DFT results

At the r²SCAN on HSE06 geometries level, the vacancy in diamond (carbon) (charge +1, spin 1/2, about C2v symmetry, nucleus: C with 4 C at 1.54 to 1.56 Å, 2.42 Å from the atom with the most spin, mean of 4 alike) (remark: in a test radical the isotropic part was over 25% off the all-electron value) shows a carbon-13 contact hyperfine coupling of 28.1 MHz and a dipolar ¹³C hyperfine coupling constant T (A∥ = a_iso + 2T) of 3.94 MHz.